Crystal	System	Method	Remark	Hirshfeld moment of Nb [μB]	Net spin moment [μB]
isolated Nb atom on free-standing monolayer 1H-MoS2 with one Re-for-Mo substitution	at the lowest-energy site	r2SCAN+rVV10	a lower state that displaces an atom of the sheet isn't counted	0.00	0.0